Simulation summary

* Na5InS4 (P2_1/m), substitutional Zn impurity at the In site, 1/4 substitution: HSE (remark: doubtful: it includes the strain energy of another functional's geometry) substitutional energy 1.89 eV
* 4H hexagonal silver, substitutional Mg (site 1 of 2), 1/48 substitution: PET-OMAD-S (machine-learned potential) substitutional energy -0.66 eV